Computed values

MgZnSi₂O₆ (P3m1) (on the lattice of CdZnSi2O6) was studied in r2SCAN, where its median optical transition energy equals 9.987 eV.
Within HSE06+BSE, cinnabar mercury(II) telluride (-3.6% uniaxial strain along [0001]) is found to have a median optical transition energy of 3.022 eV.
Within mBJ, ZnCd3S4 (Pm) is found to have a median optical transition energy of 7.440 eV.
Ag₂ZnSiO₄ (I-4) was studied in r2SCAN, where its median optical transition energy equals 8.374 eV.